Calculated properties

PET-OMAD-S (machine-learned potential) run on intermetallic Ba2CdIn in Fm-3m finished: volume = 36 Å³ per atom
DD-r²SCANH run on half-Heusler AsIrTi in F-43m, at p = 4 GPa finished: theoretical band gap = 1.6 eV